Relaxed structures from a DFT study of these cases:
- the reaction HfCl4 → HfCl3* + Cl* at a full inhibitor layer of (dimethylamino)dimethyl(3,3,3-trifluoropropyl)silane (bound by SiMe2(C2H4CF3)(NMe2) → SiC7H15NF3* + ½ H2; 1.9 per nm²) on bare Ru(0001)
- the reaction HfCl4 → HfCl4* (between the inhibitors) at a full inhibitor layer of (dimethylamino)dimethyl(3,3,3-trifluoropropyl)silane (bound by SiMe2(C2H4CF3)(NMe2) → SiC7H15NF3* + ½ H2; 1.9 per nm²) on bare Ru(0001)
- the reaction [C7H15F3NSi]* + HfCl4 → Cl* + [C7H15F3NSi]HfCl3* at a full inhibitor layer of (dimethylamino)dimethyl(3,3,3-trifluoropropyl)silane (bound by SiMe2(C2H4CF3)(NMe2) → SiC7H15NF3* + ½ H2; 1.9 per nm²) on bare Ru(0001)
- HfCl4 adsorbed on a full inhibitor layer of (dimethylamino)dimethyl(3,3,3-trifluoropropyl)silane (bound by SiMe2(C2H4CF3)(NMe2) → SiC7H15NF3* + ½ H2; 1.9 per nm²), less one molecule per cell, on bare Ru(0001)
- the reaction HfCl4 → HfCl3* + Cl* at a full inhibitor layer of (dimethylamino)dimethyl(3,3,3-trifluoropropyl)silane (bound by SiMe2(C2H4CF3)(NMe2) → SiC7H15NF3* + ½ H2; 1.9 per nm²), less one molecule per cell, on bare Ru(0001)

They can include metastable forms and reference structures, such as a clean host or a free molecule. Learned potentials proposed many of the starting structures, and made any amorphous part.

A slab (C14F6H30N2Ru100Si2), relaxed in r2SCAN+rVV10 with the first 50 atoms held:
154
Lattice="13.485 0 0 -6.7425 11.6784 0 0 0 25" pbc="T T F"
Ru 0 1.557 6
Ru 2.697 1.557 6
Ru 5.394 1.557 6
Ru 8.091 1.557 6
Ru 10.788 1.557 6
Ru -1.349 3.893 6
Ru 1.348 3.893 6
Ru 4.045 3.893 6
Ru 6.742 3.893 6
Ru 9.439 3.893 6
Ru -2.697 6.229 6
Ru 0 6.229 6
Ru 2.697 6.229 6
Ru 5.394 6.229 6
Ru 8.091 6.229 6
Ru -4.046 8.564 6
Ru -1.349 8.564 6
Ru 1.348 8.564 6
Ru 4.045 8.564 6
Ru 6.742 8.564 6
Ru -5.394 10.9 6
Ru -2.697 10.9 6
Ru 0 10.9 6
Ru 2.697 10.9 6
Ru 5.394 10.9 6
Ru 1.348 0.779 8.126
Ru 4.045 0.779 8.126
Ru 6.742 0.779 8.126
Ru 9.439 0.779 8.126
Ru 12.136 0.779 8.126
Ru 0 3.114 8.126
Ru 2.697 3.114 8.126
Ru 5.394 3.114 8.126
Ru 8.091 3.114 8.126
Ru 10.788 3.114 8.126
Ru -1.349 5.45 8.126
Ru 1.348 5.45 8.126
Ru 4.045 5.45 8.126
Ru 6.742 5.45 8.126
Ru 9.439 5.45 8.126
Ru -2.697 7.786 8.126
Ru 0 7.786 8.126
Ru 2.697 7.786 8.126
Ru 5.394 7.786 8.126
Ru 8.091 7.786 8.126
Ru -4.046 10.121 8.126
Ru -1.349 10.121 8.126
Ru 1.348 10.121 8.126
Ru 4.045 10.121 8.126
Ru 6.742 10.121 8.126
Ru 2.698 1.555 10.223
Ru 5.394 1.559 10.245
Ru 10.788 1.562 10.247
Ru 4.045 3.882 10.25
Ru 9.439 3.892 10.242
Ru -2.712 6.223 10.242
Ru 2.697 6.236 10.245
Ru -5.395 10.897 10.249
Ru 2.695 10.902 10.247
Ru 0.004 1.565 10.256
Ru 8.091 1.555 10.251
Ru -1.339 3.885 10.266
Ru 1.344 3.882 10.25
Ru 6.742 3.896 10.253
Ru -0.009 6.234 10.251
Ru 5.398 6.231 10.258
Ru 8.089 6.233 10.261
Ru -4.051 8.563 10.26
Ru -1.345 8.575 10.256
Ru 1.348 8.562 10.253
Ru 4.041 8.563 10.259
Ru 6.742 8.567 10.255
Ru -2.694 10.898 10.258
Ru -0.002 10.902 10.251
Ru 5.39 10.906 10.254
Ru 1.369 0.759 12.278
Ru 4.052 0.781 12.291
Ru 6.742 0.784 12.3
Ru 9.438 0.779 12.302
Ru 12.117 0.775 12.297
Ru 5.431 3.095 12.3
Ru 8.1 3.109 12.298
Ru 10.781 3.092 12.288
Ru 2.709 3.156 12.328
Ru 4.061 5.434 12.321
Ru 6.732 5.426 12.297
Ru -1.353 5.461 12.289
Ru 1.368 5.465 12.304
Ru -2.676 7.764 12.321
Ru 0.019 7.809 12.298
Ru 2.69 7.823 12.305
Ru 5.368 7.8 12.297
Ru -1.338 10.139 12.305
Ru 1.349 10.118 12.306
Ru 4.038 10.128 12.297
Ru -4.03 10.158 12.292
Ru 6.713 10.159 12.281
Ru 0.004 3.073 12.412
Ru 9.461 5.48 12.352
Ru 8.044 7.826 12.387
C 2.588 4.499 14.025
H 1.804 5.339 14.18
C -3.201 6.348 14.153
H -2.788 7.423 14.234
H 3.516 4.963 14.446
H 8.581 3.497 14.585
H -2.398 5.765 14.619
H -5.297 10.114 14.647
N 0.153 2.97 14.74
H 6.828 5.302 14.7
N 7.978 8.012 14.691
H 5.981 7.284 14.829
H -3.763 9.242 14.844
H 0.315 0.852 14.879
H 2.607 0.962 14.884
H 12.146 1.483 14.905
H 4.748 2.112 14.923
H -1.777 3.778 14.881
H 6.145 9.045 14.88
H -0.467 4.981 14.975
C -4.819 9.25 15.13
C 6.596 8.104 15.212
C -0.313 1.66 15.253
Si 1.859 3.313 15.278
C -0.78 3.98 15.282
Si 8.853 6.549 15.33
H 7.102 3.057 15.433
C 7.975 3.713 15.484
C 7.562 5.18 15.518
C 2.755 1.709 15.673
F -2.045 11.26 15.738
C 4.253 1.909 15.885
H -4.888 9.382 16.216
H 6.582 8.083 16.311
H -0.32 1.648 16.353
H -0.832 3.933 16.376
H 7.002 5.386 16.44
C 4.919 0.693 16.47
F 6.253 0.854 16.558
H 2.302 1.316 16.592
F 9.083 1.936 16.553
H 4.479 2.738 16.562
C 8.795 3.243 16.645
F 9.99 3.895 16.72
H 1.332 5.212 16.832
C 1.776 4.219 16.92
C -4.02 6.998 17.045
H -3.236 7.757 17.02
H 2.792 4.354 17.304
H 9.874 6.114 17.535
F 4.472 0.426 17.719
H 1.219 3.661 17.678
H 8.656 7.371 17.68
F 8.183 3.439 17.833
